DFT results

Formula & System & Theory & Remark & Result \\
\hline
(Zn, Nb)-codoped GaN in the rocksalt structure (16.7% and 8.33% of cation sites, respectively) & 0 GPa, Ga$_{36}$Zn$_{8}$Nb$_{4}$N$_{48}$ quasirandom supercell, single configuration & r2SCAN+rVV10 & not checked against measurements & lattice constant a 4.261 Å \\
Si(100)-(2×1) with every dimer capped by one OH and one H, the OH groups aligned on one side of the row & Cl atom (in Cl2MoO2; bonded to Mo; accepting an H bond from O; one of 2 alike) of reacted MoO2Cl2 (inserted into a surface Si-Si bond), adsorbate coverage of 0.85 per nm² & r2SCAN ΔSCF on r2SCAN+rVV10 geometries & its lab check passed, but had no case like this; other products may be lower; less sure, as electrons probably drifted into a level that the hole pulls down & Cl 2p3/2 XPS binding energy referred to the vacuum level of the surface before adsorption and calibrated to a single measured peak 202.87 eV \\
amorphous InGaZnO4 & Ga atom (with a share of the trapped electrons; neighbours O at 1.87, 1.92 and 1.96 Å; nearest metal Zn at 2.35 Å; 2.56 Å from the defect) at interstitial H (charge -1; as a hydroxyl; nearest metals Zn at 2.3 Å, Zn at 2.5 Å, Ga at 2.6 Å, Zn at 2.6 Å and Ga at 2.7 Å) & LAK on r2SCAN geometries & such values missed their lab check; a learned potential made the glass; metals trap two of the electrons, and in HSE06 such forms are almost never as stable as charge +1 & gallium-71 quadrupolar coupling C_Q -22.8 MHz; asymmetry parameter η of the electric field gradient tensor 0.45 \\
a-In–Ga–Zn–O with cation ratio In:Ga:Zn = 10:1:1 & O atom (bonded to 2 In and 1 Ga at 1.79 to 2.17 Å), defect-free, melt-quenched sample 2 & r2SCAN with semicore states & such values missed their lab check; a learned potential made the glass & oxygen-17 quadrupolar coupling C_Q 5.47 MHz \\
[Mn(C$_{2}$H$_{4}$NO$_{2}$)(H$_{2}$O)$_{4}$]⁺ in aqueous solution & octahedral, sextet, ligand bound by 1 amine N and 1 carboxyl O; ligand, in any protonation state: glycinate & B3LYP-D4/C-PCM with no outer waters & - & Mn–O(carboxyl) bond length 2.137 Å; Mn–N(amine) bond length 2.246 Å; shortest Mn–OH2 bond length 2.230 Å; largest Mn–O$_{w}$ bond distance 2.251 Å \\
pristine m-WO$_{3}$(001) & ordered monolayer of the alcohol C12H26O (R-OH → RO* + H*, R = dodecyl, H* on a surface anion), 1.84 molecules per square nanometre, with 1 in the computational cell & r2SCAN+rVV10 on rev-vdW-DF2 geometries & not checked against measurements; protons moved, so the layer isn't quite the equation's product & SAM formation energy per molecule vs the unfunctionalized surface and gas-phase precursor (negative if exothermic) -2.10 eV \\
the reaction Ni(CH2CHCH2)2* + H* → Ni(CH2CHCH2)* + CH3CHCH2* on Ni(111) & - & RPBE//rev-vdW-DF2 & this method puts whole depositions too far uphill & ΔE$_{rxn}$ (species adsorbed separately) -0.59 eV \\
polar orthorhombic Hf$_{0.5}$Zr$_{0.5}$O$_{2}$ (space group 29) with cation-site Mn at 9.38% and compensating O vacancies on 4.69% of the O sublattice & 0 GPa, Zr$_{15}$Hf$_{14}$Mn$_{3}$O$_{61}$ quasirandom supercell, single configuration & r2SCAN+rVV10 & not checked against measurements & VRH bulk modulus 198 GPa; isotropic aggregate shear modulus, (G$_{V}$ + G$_{R}$)/2 86 GPa \\
a-In–Ga–Zn–O with cation ratio In:Ga:Zn = 3:1:2 & In atom (bonded to 5 O at 2.07 to 2.26 Å), defect-free, melt-quenched sample 2 & r2SCAN & such values missed their lab check, which had only other elements; a learned potential made the glass & ¹¹⁵In NMR quadrupolar coupling parameter C_Q 230 MHz; asymmetry parameter η of the electric field gradient tensor 0.48 \\
2×1-reconstructed Ge(100) with both atoms of each dimer terminated by one H apiece & methylsilane adsorbed, 1.28 nm² supercell & r2SCAN+rVV10 & not checked against measurements & energy change on adsorption of the intact molecule (negative if bound) -0.25 eV \\
Ti-for-W substitution at the (114)[1$\bar{1}$0] symmetric tilt grain boundary in WSi$_{2}$ with the C11b structure & 0.82 nm² per solute atom & r2SCAN & not checked against measurements & min E$_{seg}$ vs. substitutional solute in bulk WSi$_{2}$ (E$_{seg}$ < 0: segregation favored) -0.77 eV \\
hydroxylated m-ZrO$_{2}$($\bar{1}$11) with 4.5 bridging OH/nm² & reaction [C5H13O2Si]* + Ru(tmm)(CO)3 → [C5H13O2Si]Ru(tmm)(CO)2* + CO (Ru(tmm)(CO)3 = tricarbonyl(trimethylenemethane)ruthenium) at a full inhibitor layer of trimethoxy(propyl)silane (bound by Si(nPr)(OMe)3 + H* → SiC5H13O2* + CH4O; 2.3 per nm²), less one molecule per cell,, surface cell area 1.33 nm², p = 10 Pa & transition-state theory on optB88-vdW//r2SCAN+rVV10 & not checked against measurements; from a constrained structure, not a true saddle; with estimated vibrations & log10 of the rate constant from the adsorbed state in s⁻¹ at 250 °C -22.1 \\